DFT results

compound	system	method	remark	energy relative to the preferred form with site symmetry -3 [eV]	interatomic distance from Ge averaged over its first nearest neighbors (1NN) [Å]	minimum nearest-neighbor bond length d_min of Ge [Å]	longest Ge nearest-neighbor bond length [Å]	off-centre displacement of germanium [Å]
In2O3 (Ia-3) at a substitutional Ge doping level of 1.9×10²¹/cm³ (6.25% of In positions)	periodic array of neutral dopants, site beside 6 O, at the undoped r2SCAN lattice, a competing form, moved to the site beside 6 O, site symmetry 2	DFT (r2SCAN)	not checked against measurements	0.23	1.988	1.912	2.105	0.03